DFT results

With PBE, we obtain for SnGeSb₄S₈ in Cm, #8 a S-site bond distance averaged over the first neighbor shell of 2.769 Å. With HSE06@PBE, we obtain for GaAl₆SbAs₆ in Cm, #8 a computed lowest direct bandgap of 1.724 eV. With LDA, we obtain for Sc₂Ge₂Te₅ in P-3m1, #164 a computed band gap Eg of 0.62 eV. With PBE+D3(BJ), we obtain for BaPbSn₂O₆ in Pmm2, #25 (under 8 GPa pressure) a volume per atom of 13.7 Å3/atom.